Compound & Space group & Functional & Result \\
\hline
indium tungsten nitride InWN$_{2}$ & P6$_{3}$/mmc & PBEsol & crystallographic density D$_{x}$ 11.24 g/cm^3; formation energy ΔE$_{cp}$ relative to the most competing phases 253 meV/atom; density of states at the Fermi energy 0.52 per eV per atom \\
zirconium molybdenum chloride Zr$_{6}$MoCl$_{12}$ & R-3 & r²SCAN & crystallographic density D$_{x}$ 3.61 g/cm^3; formation energy ΔE$_{cp}$ relative to the most competing phases 151 meV/atom; atomization energy per atom 4.62 eV/atom \\
Al1 C6 Cs2 Mn1 N6 & Fm-3m & r2SCAN+rVV10 & crystallographic density D$_{x}$ 3.31 g/cm^3; formation energy ΔE$_{cp}$ relative to the most competing phases 39 meV/atom; atomization energy per atom 5.69 eV/atom \\
Mg3B5C & Amm2 & r²SCAN & crystallographic density D$_{x}$ 2.82 g/cm^3; formation energy ΔE$_{cp}$ relative to the most competing phases 26 meV/atom; atomization energy per atom 5.01 eV/atom; density of states at the Fermi energy 0.14 per eV per atom \\